Calculated properties

r²SCAN run on C2SiTa4 (Cmcm, #63), (001) face, outermost layer half a layer of TaSi, subsurface Ta finished: out-of-plane displacement of outer silicon atoms (positive away from the slab centre) = -0.11 Å, out-of-plane displacement of outer tantalum atoms (positive away from the slab centre) = -0.25 Å